First-principles data

boron nitride (BN), N primary knock-on atom (PKA), hexagonal BN structure, atom with 3 B neighbours, 192 atoms at 0 K, lattice from r2SCAN+rVV10, recoil direction [0.16 -1 0.84 0.47] (60° from a bond), passing 1.0 Å from the N atom 4.2 Å along the path by r2SCAN molecular dynamics => max. KE of any other atom (E_PKA = 11.9 eV) 0.8 eV, max. KE of any other atom (E_PKA = 14.3 eV) 1.2 eV, max. KE of any other atom (E_PKA = 17.2 eV) 1.4 eV, max. KE of any other atom (E_PKA = 20.6 eV) 1.6 eV, max. KE of any other atom (E_PKA = 22.6 eV) 1.6 eV, max. KE of any other atom (E_PKA = 24.8 eV) 1.3 eV